1. MgSn2ZnO4 (P3m1), on the lattice of MgCd2ZnO4: PBEsol mean nearest-neighbour distance 2.018 Å, average nearest-neighbor distance at the 4-coordinate Sn site 2.257 Å
2. fluorite-type PtGa2, +1.6% equibiaxial strain in (001), other strain components zero: PBE mean nearest-neighbour distance 2.630 Å, shortest Pt–X distance (X in the first shell) 2.630 Å, d_max from Pt to its first coordination shell 2.630 Å
3. Sn2AlTaO6 (P4/mmm), on the lattice of Sn2GaTaO6: PBE mean nearest-neighbour distance 2.115 Å, average nearest-neighbor distance at the 6-coordinate Al site 1.990 Å
4. TaMoSeTe3, nanosheet, +2% in-plane uniaxial strain perpendicular to the shortest lattice vector, other dimensions fixed: r²SCAN mean nearest-neighbour distance 2.667 Å, thickness between the outermost atoms 3.668 Å, shortest Ta–X distance (X in the first shell) 2.549 Å, d_max from Ta to its first coordination shell 2.798 Å
5. rutile SnO2 (P42/mnm), +1.12% shear strain between [100] and [001]: PBEsol mean nearest-neighbour distance 2.067 Å, shortest Sn–X distance (X in the first shell) 2.067 Å, d_max from Sn to its first coordination shell 2.077 Å
6. PbSi4C5 (R3m), -3.6% biaxial strain in the (0001) plane, other dimensions held: PBE mean nearest-neighbour distance 1.891 Å, shortest C–X distance (X in the first shell) 1.816 Å, d_max from C to its first coordination shell 1.900 Å
7. orthorhombic MgZnO2 (Pmn2_1), under uniaxial strain of -3% in the [010] direction, other dimensions fixed: PBE mean nearest-neighbour distance 1.969 Å, shortest O–X distance (X in the first shell) 1.964 Å, d_max from O to its first coordination shell 2.003 Å
8. orthorhombic HfTi3Si4 (Pmmm), under uniaxial strain of -2.25% in the [001] direction, other dimensions fixed: PBEsol mean nearest-neighbour distance 2.591 Å, shortest Si–X distance (X in the first shell) 2.562 Å, d_max from Si to its first coordination shell 2.875 Å
9. cobalt dioxide (CoO2), nanosheet, +3.2% in-plane uniaxial strain perpendicular to the shortest lattice vector, other dimensions fixed: PBEsol mean nearest-neighbour distance 1.865 Å, thickness between the outermost atoms 1.821 Å, shortest O–X distance (X in the first shell) 1.865 Å, d_max from O to its first coordination shell 1.886 Å
10. rhombohedral yttrium orthoaluminate (YAlO3) (R-3), +1.5% equibiaxial strain in (0001), other strain components zero: PBEsol mean nearest-neighbour distance 1.991 Å, shortest O–X distance (X in the first shell) 1.941 Å, d_max from O to its first coordination shell 2.189 Å
11. Ti3Al (P63/mmc), +1% uniaxial strain along [0001], other dimensions held: r²SCAN mean nearest-neighbour distance 2.822 Å, shortest Ti–X distance (X in the first shell) 2.814 Å, d_max from Ti to its first coordination shell 2.939 Å
12. GeO, sheet: r²SCAN mean nearest-neighbour distance 1.916 Å, thickness between the outermost atoms 2.342 Å, cell parameter along the b axis 5.111 Å, average nearest-neighbor distance at the 4-coordinate Ge site 2.112 Å
13. orthorhombic PbHg2ZnTe4 (Pmm2), +1% equibiaxial strain in (001), other strain components zero: PBEsol mean nearest-neighbour distance 2.773 Å, shortest Hg–X distance (X in the first shell) 2.819 Å, d_max from Hg to its first coordination shell 2.964 Å
14. BaCaTi2O6 (I-42m), on the lattice of SrCaTi2O6: LDA mean nearest-neighbour distance 2.044 Å, average nearest-neighbor distance at the 12-coordinate Ba site 2.713 Å
15. iron selenide (FeSe), nanosheet, -0.8% in-plane biaxial strain: PBE (remark: doubtful) mean nearest-neighbour distance 2.299 Å, thickness between the outermost atoms 2.795 Å, shortest Se–X distance (X in the first shell) 2.299 Å, d_max from Se to its first coordination shell 2.299 Å
16. TiNbTa2Si8 (C222), -3.6% biaxial strain in the (010) plane, other dimensions held: PBE mean nearest-neighbour distance 2.464 Å, shortest Ti–X distance (X in the first shell) 2.487 Å, d_max from Ti to its first coordination shell 3.183 Å
17. CuSnO2, nanosheet, +1.6% in-plane uniaxial strain perpendicular to the shortest lattice vector, other dimensions fixed: PBEsol mean nearest-neighbour distance 2.008 Å, thickness between the outermost atoms 1.495 Å, shortest Cu–X distance (X in the first shell) 1.926 Å, d_max from Cu to its first coordination shell 1.951 Å
18. hexagonal TiMoTe4 (P-6m2), sheared by +0.75% between the [1-100] and [11-20] axes: rev-vdW-DF2 mean nearest-neighbour distance 2.754 Å, shortest Mo–X distance (X in the first shell) 2.744 Å, d_max from Mo to its first coordination shell 2.750 Å
19. MgSnS2, nanosheet, uniaxial Δa/a_0 = +4% at fixed transverse dimensions, with a the shortest lattice vector: r²SCAN mean nearest-neighbour distance 2.495 Å, thickness between the outermost atoms 4.607 Å, shortest Mg–X distance (X in the first shell) 2.353 Å, d_max from Mg to its first coordination shell 2.360 Å
20. Y2VCrO6 (P4/mmm), on the lattice of Nd2VCrO6: PBE mean nearest-neighbour distance 2.079 Å, average nearest-neighbor distance at the 12-coordinate Y site 2.731 Å
21. cubic lanthanum disilicide (LaSi2) (P4_132), using the SrSi2 cell parameters: r²SCAN mean nearest-neighbour distance 2.682 Å, average nearest-neighbor distance at the 8-coordinate La site 3.288 Å
22. orthorhombic Al4O5 (Cmcm), using the Fe4O5 cell parameters: PBE mean nearest-neighbour distance 1.897 Å, d_avg (Al site to first-shell neighbours) 2.073 Å
23. monoclinic Mo2F5 (C2/c), using the Cr2F5 cell parameters: LDA mean nearest-neighbour distance 1.999 Å, d_avg (Mo site to first-shell neighbours) 2.034 Å
24. trigonal Al6N5P (P3m1), using the Ga6N5P cell parameters: r²SCAN mean nearest-neighbour distance 1.973 Å, d_avg (Al site to first-shell neighbours) 1.975 Å
25. trigonal Ni2CuInBi (P3m1), using the Ni2AuInBi cell parameters: PBEsol mean nearest-neighbour distance 2.563 Å, average nearest-neighbor distance at the 12-coordinate Cu site 2.857 Å
26. rhombohedral CsPt2Se3 (R-3m), +1% equibiaxial strain in (0001), other strain components zero: PBE mean nearest-neighbour distance 2.683 Å, shortest Pt–X distance (X in the first shell) 2.481 Å, d_max from Pt to its first coordination shell 2.562 Å
27. ilmenite-type ZnSnO3 (R-3), +1% biaxial strain in the (10-10) plane, other dimensions held: PBEsol mean nearest-neighbour distance 2.044 Å, shortest O–X distance (X in the first shell) 2.038 Å, d_max from O to its first coordination shell 2.322 Å
28. WCo (Pm-3m), on the lattice of TaCo: PBEsol mean nearest-neighbour distance 2.626 Å, average nearest-neighbor distance at the 8-coordinate W site 2.626 Å
29. LaFe2Ge2 (I4/mmm), on the lattice of LaFe2Si2: PBE mean nearest-neighbour distance 2.494 Å, average nearest-neighbor distance at the 4-coordinate Ge site 2.324 Å
30. rhombohedral LaYB6C6 (R3m), +2% equibiaxial strain in (0001), other strain components zero: PBEsol mean nearest-neighbour distance 1.684 Å, shortest C–X distance (X in the first shell) 1.530 Å, d_max from C to its first coordination shell 1.624 Å
31. orthorhombic Nb4AsP3 (Pmm2), under uniaxial strain of +1.5% in the [010] direction, other dimensions fixed: PBEsol mean nearest-neighbour distance 2.538 Å, shortest P–X distance (X in the first shell) 2.518 Å, d_max from P to its first coordination shell 2.553 Å
32. Pb2ZrTiO6 (I4mm), +2% biaxial strain in the (001) plane, other dimensions held: PBEsol mean nearest-neighbour distance 2.059 Å, shortest Zr–X distance (X in the first shell) 1.929 Å, d_max from Zr to its first coordination shell 2.367 Å